First-principles data

formula; space group; system; method; remark; result
solid Ti(C4H9Se)2(C5H5)2 (C4H9Se has SMILES CC(C)(C)[Se-]); -; molecular crystal, space group C2/c, 2 formula units per primitive cell, an ordered model of a disordered crystal; rev-vdW-DF2; -; "average Ti–Se bond length 2.551 Å; average Ti–C bond length 2.398 Å; intermolecular d_min(H···H) 2.13 Å; shortest intermolecular carbon–hydrogen contact distance 2.84 Å; intermolecular d_min(C···C) 3.52 Å"
organosilicate glass (SiCOH) with CH3/Si = 1 (Si22C22O33H66 model); -; reaction Si-CH3 + HF → Si-F + CH4 of one molecule with one Si-CH3 bond, mean over 3 typical bonds; r2SCAN+rVV10; "this method missed its lab check on reaction energies; the glass is a bond-switching model"; E_products − E_reactants (free molecule and empty glass as reactants, byproduct removed to the gas phase) -1.60 eV
the aqueous conversion of [TiO(C2H3O2)(OH)3(H2O)]²⁻ (distorted octahedral, singlet, ligand bound by 1 carboxyl O) to [TiO(C2H3O2)(OH)3]²⁻ (square pyramidal, singlet, ligand bound by 1 carboxyl O); -; "balanced by liquid water; ligand, in any protonation state: acetate"; LC-ωPBE-D3(BJ)/SMD//B3LYP-D4 with no outer waters; not checked against measurements; standard Gibbs free energy change at 25 °C -16.2 kJ/mol
gas-phase protolysis Ir(EtCp)(chd) + HCOOH → Ir(HCOO)(chd) + EtCpH; -; EtCpH: 1-ethylcyclopentadiene, chd: 1,3-cyclohexadiene; PBE0-D3(BJ)//ωB97X-D3(BJ); the same calculation in ωB97M-V missed its lab check on transition metals' reaction enthalpies; enthalpy change from reactants to products at 298 K 128.7 kJ/mol
gas-phase dissociative electron attachment e⁻ + SbMe2(SMe) → SbMe(SMe) + CH3⁻; -; -; PBE0-D3(BJ)//ωB97X-D3(BJ); not checked against measurements; minimum energy thermochemically required for the reaction at 0 K 2.42 eV
Ru(0001), with a quarter layer of O in hcp hollows (2×2); -; "surface Ru atom (bonded to 9 Ru, and to Si of the adsorbate; 1.2 Å below the adsorbate-free surface's top heavy atom) beside reacted SiI4 (split into ISi (on O and Ru) and 3 × I (on Ru)), coverage 0.99 per nm²"; r2SCAN+rVV10; other products may be lower; "shortest Ru–Ru bond 2.58 Å; upper end of the Ru–Ru bond-length range 2.75 Å; surface–adsorbate Ru–Si bond length 2.31 Å"
substitution of H2O in [Zn(H2O)6]²⁺ by I⁻ to give [ZnI(H2O)5]⁺ in water; -; -; r2SCAN-D4/SMD//B3LYP-D4 with 12 explicit outer waters; "the same calculation in ωB97M-V/SMD missed its lab check; the method's mean absolute error on like measurements is 1.9 log units"; log stability constant (log₁₀ K) at 25 °C -0.2
ScF3(100) at its fivefold site; -; reaction Sc* + F* + Si(CH3)3(OCH3)(g) → Sc(OCH3)* + SiF(CH3)3(g) at a top Sc atom (originally bonded to 5 F), 1.62 nm² cell; HSE06-D3(BJ)//r2SCAN+rVV10; not checked against measurements; reaction energy of the ligand's uptake -0.10 eV
aqueous conversion of [Cu(NH2OH)2(H2O)4]²⁺ (octahedral, doublet, ligand bound by 1 O on N and 1 amine N, protonated at O on N and amine N) to [Cu(NH2OH)2(H2O)3]²⁺ (square pyramidal, doublet, ligand bound by 2 amine N, protonated at O on N ×2); -; "balanced by liquid water; ligand, in any protonation state: hydroxylamine"; LC-ωPBE-D3(BJ)/SMD//B3LYP-D4 with no outer waters; not checked against measurements; standard Gibbs free energy change at 25 °C 0.8 kJ/mol
θ-Al2O3; C2/m; vacancy of O, charge -1, spin 1/2, on the O site with 3 Al at a mean 1.79 Å, about Cs symmetry, nucleus: Al with 3 O at 1.81 to 1.88 Å and 1 Al at 2.46 Å, 3.04 Å from the atom with the most spin, mean of 2 alike; r2SCAN on HSE06 geometries; the isotropic part lacks core polarization; "isotropic ²⁷Al HFCC 158 MHz; axial hyperfine coupling constant b of ²⁷Al with A∥ = a + 2b 23.9 MHz"
antipolar orthorhombic (Pbca) ZrO2 with La on 6.25% of the cation sites and compensating vacancies on 1.56% of the O sites; -; stress-free, one quasi-random Zr30La2O63 cell; DFT-LDA; not checked against measurements; theoretical energy gap (counting any defect levels) 3.45 eV
Fe adatom on suspended single-layer 1H-MoS2 with a single Nb_Mo substitution; -; -; rev-vdW-DF2 on r2SCAN+rVV10 geometries; "not checked against measurements; the path crosses beside the opening"; E_b for penetration through the sheet, from the landing site 2.36 eV
otherwise clean Si(001)-2×1; -; "reaction Ga(C2H5)2* → GaC2H5* + H* + C2H4(g) (β-hydride elimination; the group's β H atom goes to a surface Si atom that is three or more bonds from its site) at the two atoms of one dimer (Si-Ga(C2H5)2 and Si-H), 2.36 nm² cell"; RPBE//r2SCAN+rVV10; "not checked against measurements; the initial surface has a lower form; the surface rearranged as it relaxed"; "reaction energy with products at infinite separation -0.30 eV; ΔE(ads. products), pre-desorption reaction energy -0.31 eV"
the gas-phase reaction InH2(iPr) → InH + C3H8; -; -; ωB97M-V//PBE0-D3(BJ); not checked against measurements; "reaction enthalpy change, ΔH_rxn (298 K) -32.9 kJ/mol; reaction Gibbs energy, Δ_rG, at T = 298 K and p = 1 bar -68 kJ/mol; reaction Gibbs energy, Δ_rG, at T = 500 K and p = 1 bar -93 kJ/mol; reaction Gibbs energy, Δ_rG, at T = 700 K and p = 1 bar -116 kJ/mol"
β-silicon nitride; -; Si–vacancy defect pair (SiN–VN), on the N site with 3 Si neighbours at a mean 1.73 Å and the N site with 3 Si neighbours at a mean 1.74 Å, net spin 1 μB at charge +1 and 0 μB at charge 0, in a metastable form at charge 0; HSE06 hybrid DFT; such values missed their lab check; "0 K emission peak width (FWHM) for capture of a CBM electron by the +1 charge state 0.59 eV; 0 K emission peak width (FWHM) for capture of a VBM hole by the 0 charge state 0.58 eV"
isolated Ta atom on substrate-free 1H-TaS2 single layer with a through-thickness S divacancy, one S atom missing from each face at the same lateral site; -; -; RPBE on rev-vdW-DF2 geometries; not checked against measurements; E_b for penetration through the sheet, from the landing site 2.09 eV
tausonite (strontium titanate); -; Ti-site Co (CoTi); r2SCAN meta-GGA; -; "unpaired-spin count for q = +2 3; unpaired-spin count for q = +1 2; unpaired-spin count for q = 0 1; unpaired-spin count for q = -1 0.0; unpaired-spin count for q = -2 3; unpaired-spin count for q = -3 2"
InGaZnO4 in the amorphous phase; -; "In atom (with a share of the trapped electrons; neighbours O at 2.09, 2.10, 2.23 and 2.37 Å; nearest metal In at 2.81 Å; 1.96 Å from the defect) at an O vacancy (charge 0; the missing O was bonded to 2 In and 1 Zn; nearest metals In at 1.7 Å, In at 2.0 Å, Zn at 2.6 Å, Ga at 3.4 Å and Ga at 3.7 Å)"; HSE06 on r2SCAN geometries; "such values missed their lab check, which had only other elements; a learned potential made the glass; the sign means little, as η is near 1"; "¹¹⁵In nuclear quadrupole coupling constant (C_Q) 171 MHz; electric field gradient asymmetry parameter 0.97"
hydroxylated monoclinic HfO2(-111), with 2.3 terminal OH and 2.3 bridging OH per nm²; -; "C atom (bonded to 2 H, C and Ga; one of 2 alike) of intact adsorbed GaEt3, coverage 0.76 per nm²"; PBEsol ΔSCF on r2SCAN+rVV10 geometries; its lab check passed, but had no case like this; C 1s core ionization energy (relative to the vacuum level of the surface with no adsorbate, calibrated using one experimental peak) 288.38 eV
α-quartz silica; -; Si-site vanadium, charge 0, spin 1/2, about C2 symmetry; r2SCAN on HSE06 geometries; -; "total net spin on oxygen atoms 0.07 electrons; total net spin on silicon atoms 0.01 electrons; total net spin on vanadium atoms 0.92 electrons"
gaseous IrI4; -; name: iridium tetraiodide; ωB97M-V without VV10//ωB97X-D3(BJ); not checked against measurements; orientationally averaged static electronic polarizability 29.7 Å³
In-Ga-Zn oxide (amorphous, 10:1:1 metal atomic ratio); -; In atom (bonded to 5 O at 2.04 to 2.25 Å), defect-free, quenched sample 4; r2SCAN with semicore states; "such values missed their lab check, which had only other elements; a learned potential made the glass"; ¹¹⁵In nuclear quadrupole coupling constant (C_Q) 426 MHz
rutile TiO2–SiO2 with (101) superlattice ordering; -; 2 and 1 cation planes in turn, stress-free, space group P21/c, the ideal rutile cell's axes, single domain at 0 K and fixed strain; DFT-LDA; "the same calculation in r2SCAN+rVV10 missed its lab check; undoped rutile TiO2 comes out much too soft"; "minimum principal static relative permittivity 30.4; intermediate principal static relative permittivity 35.5; static relative permittivity ε_r (maximum principal value) 44.4"
interstitial N at the metastable form of the coincidence interface of IrAl(110) with O-terminated α-quartz SiO2(0001); -; one solute atom per 1.27 nm², matched at 10:6 surface cells, rotated by 0°, SiO2 strained by 1.4% and -0.6%; RPBE; "the same calculation in r2SCAN missed its lab check; an idealized interface, with no sites tried inside the SiO2; the partner has distorted; the clean interface may be only metastable; the conductor would break within itself first; the fracture surfaces are metastable; the bare oxygen-rich face may have a lower form"; change in ideal work of separation per segregant atom, Rice-Wang thermodynamic model, segregant on the IrAl fracture surface (negative if embrittling) -0.52 eV
pristine RuAl (110) facet; -; "C atom (in CH3In; bonded to 3 H and In) of reacted InMe3 (split into CH3In (on Al and Ru) and 2 × CH3 (on Al and Ru)), coverage 1.00 per nm²"; r2SCAN ΔSCF on r2SCAN+rVV10 geometries; "not checked against measurements; other products may be lower"; initial-state part of the C 1s shift (relative to C bonded to 3 H and In in gaseous InMe3, after adding the adsorbate-free surface's work function) 1.26 eV
SnO2 (tetragonal, P42/mnm) with 6.25% Mo occupancy of the Sn site (1.7×10²¹ cm⁻³); -; periodic array of neutral dopants, at the undoped r2SCAN lattice, no spin-orbit coupling; r2SCAN meta-GGA; "not checked against measurements; dopant states pin the Fermi level, so the carrier count is an estimate"; "doped-to-undoped conduction band velocity ratio at the filling level for one electron per dopant, corrected for supercell band folding 0.92; spectral weight retained by the unfolded CB at the energy that one electron per dopant would fill it to 86 %; site-projected CB weight on Mo (at the filling level for 1 electron/dopant) 4.3 %; percentage contribution of the replaced atom to the undoped conduction band, at the level it would fill to if each dopant gave one electron 3.2 %"
Zn/Si co-substituted wurtzite Al0.67Sc0.33N with cation-site fractions of 4.17% Zn and 4.17% Si; -; stress-free, one quasi-random Al28Sc16Si2Zn2N48 cell; HSE06 hybrid DFT; the same calculation in r2SCAN+rVV10 missed its lab check; "ε_∞,⊥ 4.79; ε_∞ parallel to c 5.02"
O adatom on freestanding monolayer 2H-WSe2 under 4% biaxial tensile strain; -; -; HSE06 hybrid DFT; "depends on the cell's size; the carrier is lower when delocalised; the same atoms are lower as another defect; such values missed their lab check"; "trap level E_t − E_v (-1/0) 1.74 eV; trap depth E_c − E_t (-1/0) -0.25 eV; Fermi-level position of the 0/-1 charge-state transition, with the vacuum level as zero -3.86 eV"
Zn/Zr co-substituted wurtzite AlN with cation-site fractions of 16.7% Zn and 16.7% Zr; -; (0001) film at -3% biaxial strain, one quasi-random Al32Zn8Zr8N48 cell, single domain; r2SCAN+rVV10; not checked against measurements; "stiffness tensor element c11 339 GPa; stiffness tensor element c12 167 GPa; stiffness tensor element c13 129 GPa; stiffness tensor element c33 340 GPa; stiffness tensor element c44 74 GPa"
HfO2/SiO2 on Si(001) (model 2); -; "Si dangling bond (backed by two Si and one O) (charge +1; 1.0 Å into the Si from the Si/SiO2 interface at the channel's lower face; nearest its centre are Si at 0.0 Å, O at 1.6 Å and Si at 2.3 Å) in a stack"; PBEsol on HSE06 geometries; "atoms' shifts narrowly missed their lab check; one small model of the interface"; "initial-state Si 2p XPS shift produced by the defect at a single atomic site 3.9 Å from its center 0.45 eV; initial-state O 1s XPS shift produced by the defect at a single atomic site 4.0 Å from its center 0.35 eV; change in Si 2p binding energy on introducing the defect (initial-state model, 2-atom average for the lower-valued of 2 kinds of site 4.0 Å from the defect centre) 0.34 eV; initial-state contribution to the defect-induced Si 2p binding-energy shift ΔE_B of an individual atom 4.0 Å from the defect center (algebraically higher of 2 distinct shifts at that distance) 0.43 eV; initial-state O 1s XPS shift produced by the defect at a single atomic site 4.1 Å from its center 0.27 eV; initial-state O 1s XPS shift produced by the defect at a single atomic site 4.2 Å from its center 0.32 eV"
parallel bilayer of boron phosphide on WS2 in AbA Ca stacking; -; sites lettered from the bottom, anions in capitals, strained to a common lattice; DFT-LDA; not checked against measurements; "energy of the valence band top measured from the vacuum level above -5.286 eV; conduction band minimum relative to the top vacuum level -4.478 eV"
intermediate local minimum on the PES of the gas-phase insertion HfF4 + SiCl2 → Hf(SiCl2F)F3; -; singlet, with both the old and the new bonds; PW6B95-D3(BJ)//ωB97X-D3(BJ); not checked against measurements; H − H(separated reactants) at 298 K -102.2 kJ/mol